Computed values

| formula | symmetry | functional | remark | mixing enthalpy (reference states: Pt and Pd, both in space group Fm-3m) [meV per atom] |
|---|---|---|---|---|
| Pd5Pt3 intermetallic | I4/mmm | DFT-PBEsol | doubtful | -26.75 |
| L10 PdPt | P4/mmm | DFT-PBE | - | -29.91 |